DFT results

Q: What does r2SCAN give for the CaPt<sub>4</sub>Sn<sub>2</sub>Y (11-20) surface in P-6m2, no. 187 (film 6.8 angstroms in thickness)?
A: The WF is 4.0 eV.

Task: estimate the PBEsol result for the (101) surface of CaY2O2 in I4/mmm (11.3 Å film).
Answer: WF 2.6 eV

Task: estimate the PBEsol result for the osmium disilicide (001) surface in Cmce, no. 64 (film 10.3 angstroms in thickness).
Answer: WF 5.0 eV

Q: What does LDA give for the AlRu<sub>3</sub>Sc<sub>2</sub> (010) surface in Cmmm, no. 65 (film 13.1 angstroms in thickness)?
A: The WF is 4.0 eV.

Q: What does HSE06 give for a (10-10)-oriented film of Au<sub>6</sub>Ca<sub>2</sub>Sb (slab thickness of about 11 Å, indexed in the ordered cell, Au atoms nearest the surface replaced with Cu)?
A: The WF is 3.4 eV.

Task: estimate the HSE06+D3(BJ) result for a 2D sheet of NbS<sub>5</sub>V in P2<sub>1</sub>/m, no. 11 (N = 2 layers) (remark: doubtful: the k-mesh, or the interpolation on it, may be too coarse).
Answer: WF 5.0 eV

Task: estimate the HSE06 result for the NbPtSi (010) surface in Pnma, no. 62 (film 9.5 angstroms in thickness).
Answer: WF 4.6 eV

Task: estimate the r2SCAN result for a (010)-oriented film of AlIn<sub>2</sub>Ir<sub>2</sub>NiTi<sub>3</sub> (thickness ≈ 13 Å, indices referred to the ordered cell).
Answer: WF 4.5 eV

Q: What does HSE06 give for the (110) surface of Fe5Pt3PdNi in P4mm (3.8 Å film)?
A: The WF is 4.8 eV.

Task: estimate the optB88-vdW result for the AgInSn<sub>2</sub> (110) surface in P4/mmm, no. 123 (film 9.3 angstroms in thickness) (remark: doubtful).
Answer: WF 4.1 eV

Q: What does LDA give for a sheet of CaC12 in P6/mmm (1 layer)?
A: The WF is 3.9 eV.

Task: estimate the r2SCAN result for the (101) surface of Hf2Ge in I4/mcm (10.2 Å film).
Answer: WF 3.5 eV

Task: estimate the optB88-vdW result for the Ge<sub>2</sub>PdY<sub>2</sub> (100) surface in P4/mbm, no. 127 (film 6.8 angstroms in thickness).
Answer: WF 3.7 eV

Task: estimate the HSE06 result for the (100) surface of Ti2IrGe2 in P4/mnc (9.6 Å film).
Answer: WF 4.0 eV

Task: estimate the r2SCAN+SOC result for the CaSr<sub>5</sub>Zn<sub>6</sub> (100) surface in Cmmm, no. 65 (film 8.0 angstroms in thickness).
Answer: WF 2.8 eV

Task: estimate the r2SCAN result for the CaInNSr (001) surface in Cmcm, no. 63 (film 14.8 angstroms in thickness).
Answer: WF 3.2 eV

Task: estimate the HISS result for the CuOSc<sub>3</sub> (110) surface in Cmcm, no. 63 (film 12.5 angstroms in thickness).
Answer: WF 3.2 eV

Task: estimate the LDA result for the (110) surface of Ti2FeIr in Fm-3m (4.3 Å film).
Answer: WF 4.1 eV

Task: estimate the r2SCAN result for a (0001)-oriented film of Al<sub>3</sub>Cr (about 9 Å thick, with indium in place of the outermost aluminum) (remark: doubtful).
Answer: WF 4.0 eV

Q: What does r2SCAN+SOC give for the Ag<sub>2</sub>BaIn<sub>2</sub> (100) surface in P4/nmm, no. 129 (film 7.2 angstroms in thickness) (remark: doubtful: the cells may differ in a second way, such as a distortion that only some of them made, so their differences needn't come from the stated change)?
A: The WF is 3.2 eV.

Task: estimate the HISS result for the α″-Fe<sub>8</sub>N (101) surface (film 16.5 angstroms in thickness) (remark: doubtful: this k-mesh is coarse for a metal).
Answer: WF 4.5 eV

Q: What does HSE06 give for the (110) surface of CoCu2Al4 in C2/m (7.9 Å film)?
A: The WF is 4.3 eV.

Task: estimate the PBEsol result for the L21 MgNi<sub>2</sub>Sb (110) surface (film 4.3 angstroms in thickness).
Answer: WF 3.8 eV

Q: What does PBEsol give for a (100)-oriented film of cobalt distannide (thickness t ≈ 13 Å)?
A: The WF is 4.3 eV.